DFT results

| compound | symmetry | case | functional | frequency below which heat is carried (50%) [cm-1] | frequency below which heat is carried (90%) [cm-1] |
|---|---|---|---|---|---|
| Ga8As7P | F-43m | at 300 K | r2SCAN meta-GGA | 50 | 108 |